Computed values

When CsIBrF (space group I4/mmm) is calculated with LDA, the energy of mixing from CsI2F and CsBr2F in the P4/mmm structure is -9.659 meV/atom.